Calculated properties

## clean m-HfO$_2$(001), surface Hf atom (bonded to 4 O, and to F of the adsorbate; 0.8 Å below the adsorbate-free surface's top heavy atom) beside reacted HF (split into F (on Hf) and H (on O)), surface concentration Γ = 0.95 nm⁻²
r²SCAN ΔSCF on r²SCAN+rVV10 geometries results
remark: its lab check passed, but had no case like this; the surface is metastable, as it has a lower form; other products may be lower; less sure for a transition metal in a compound
XPS chemical shift of Hf 4f7/2 from the substrate component: 0.00 eV
Hf 4f7/2 CLS in the initial-state approximation, relative to the substrate peak: -0.42 eV
Hf 4f7/2 XPS shift due to final-state effects, measured from the substrate's own peak: 0.42 eV